Crystal & Symmetry & Case & Functional & Remark & Result \\
\hline
ZnSiAsP & I212121 & Nd on Zn's site & r2SCAN with HSE06 band edges & - & N_unpaired (excluding 4f, q = +1) 0.00; N_unpaired (excluding 4f, q = 0) 1; N_unpaired (excluding 4f, q = -1) 0.00 \\
B2 Ba1 O7 Sb2 & R32, no. 155 & Sm-on-Sb substitution & r2SCAN with HSE06 band edges & - & N_unpaired (excluding 4f, q = +1) 1; N_unpaired (excluding 4f, q = 0) 0.00 \\
Sr3WO6 & R-3 & Nd on Sr's site & r2SCAN with HSE06 band edges & further charges may be stable & N_unpaired (excluding 4f, q = +1) 0.00; N_unpaired (excluding 4f, q = 0) 1 \\
CaZr2TeO8 & Cmmm & substitutional Ho impurity at the Ca site (Ho_Ca) & r2SCAN with HSE06 band edges & - & N_unpaired (excluding 4f, q = +1) 0.00; N_unpaired (excluding 4f, q = 0) 1; N_unpaired (excluding 4f, q = -1) 0.00 \\
ZrO2 & Pca21 & Dy on Zr's site & r2SCAN with HSE06 band edges & - & N_unpaired (excluding 4f, q = +1) 0.00; N_unpaired (excluding 4f, q = 0) 1; N_unpaired (excluding 4f, q = -1) 0.00 \\
Mg2Al4Si5O18 & Cccm & Sm on Mg's site & r2SCAN with HSE06 band edges & - & N_unpaired (excluding 4f, q = +1) 0.00; N_unpaired (excluding 4f, q = 0) 1 \\
clinoenstatite (magnesium metasilicate) & P21/c & substitutional Pr impurity at the Mg site (Pr_Mg), Wyckoff position 4e at (0.24, 0.01, 0.46) & r2SCAN with HSE06 band edges & - & N_unpaired (excluding 4f, q = +1) 0.00; N_unpaired (excluding 4f, q = 0) 1; N_unpaired (excluding 4f, q = -1) 0.00 \\
CsK2Ho(PO4)2 & P-3m1 & Zr on Ho's site & r2SCAN with HSE06 band edges & - & N_unpaired (excluding 4f, q = +1) 0.00; N_unpaired (excluding 4f, q = 0) 1; N_unpaired (excluding 4f, q = -1) 2 \\